Within MACE-MPA-0 (machine-learned potential), Ba2 Pb1 Se4 in I4/mmm, tetragonal is found to have a highest Γ-point phonon frequency of the simulation cell of 185.1 1/cm.
Within SevenNet-0 (machine-learned potential), Ag2ZnCl4 in Aem2 is found to have a highest Γ-point phonon frequency of the simulation cell of 268.2 1/cm and an energy relative to the I-4 ordering of 24.18 meV/atom.
Within PBEsol, Os5Sn2Si in I4/mmm is found to have a highest Γ-point phonon frequency of the simulation cell of 302.3 1/cm.
Zr3ScS4 in Pm-3m was studied in SevenNet-l3i5 (machine-learned potential), where its highest Γ-point phonon frequency of the simulation cell equals 316.5 1/cm.
Ca1 Se4 Sr1 in Imma, orthorhombic was studied in SevenNet-l3i5 (machine-learned potential), where its highest Γ-point phonon frequency of the simulation cell equals 192.6 1/cm and its energy relative to the C2/m ordering equals -0.771 meV/atom.
As4 Ca2 In2 Sr1 in P-1, triclinic (P-1 order) was studied in PET-OMAD-S (machine-learned potential), where its highest Γ-point phonon frequency of the simulation cell equals 338.5 1/cm and its energy relative to the C2/m ordering equals -5.167 meV/atom.
LaNi2B2C in I4/mmm was studied in PET-OMat-S (machine-learned potential), where its highest Γ-point phonon frequency of the simulation cell equals 1263 1/cm.
Within PET-MAD-S 1.6 (machine-learned potential), Hg3 Pb1 Te4 in Cm, monoclinic is found to have a highest Γ-point phonon frequency of the simulation cell of 133.0 1/cm.
Fr1 Rb2 Ta1 Te4 in P-42m, tetragonal (P222 order with 67% unlike pairs) was studied in PET-MAD-S 1.6 (machine-learned potential), where its highest Γ-point phonon frequency of the simulation cell equals 216.8 1/cm and its energy relative to the I-42m ordering equals 6.161 meV/atom.
Within SevenNet-0 (machine-learned potential), Al1 Au1 Se4 Sn1 in C2, monoclinic (C2 order) is found to have a highest Γ-point phonon frequency of the simulation cell of 319.3 1/cm and an energy relative to the I-4 ordering of -5.468 meV/atom.
Cs2SnBrCl3I2 in Cm was studied in PET-OMat-S (machine-learned potential), where its highest Γ-point phonon frequency of the simulation cell equals 262.9 1/cm and its energy relative to the Fmm2 ordering equals 1.799 meV/atom.
Within MACE-MPA-0+D3(BJ) (machine-learned potential), K1 La1 O6 Sn1 Zr1 in P-42c, tetragonal is found to have a highest Γ-point phonon frequency of the simulation cell of 751.8 1/cm and an energy relative to the I-4 ordering of 14.88 meV/atom.